Computed values

Crystal, Case, Functional, Remark, Isotropic ²⁹Si hyperfine parameter A_iso [MHz], Axial spin-dipolar term b of the ²⁹Si A-tensor (A∥ = a_iso + 2b) [MHz]
Si, "Cr(Si), charge -1, spin 3/2, about C3v symmetry, nucleus: Si with 3 Si at 2.32 to 2.36 Å and 1 Cr at 2.43 Å, 2.43 Å from the atom with the most spin, mean of 3 alike", DD-PBE0 on HSE06 geometries, the isotropic part lacks core polarization, 51.8, 4.01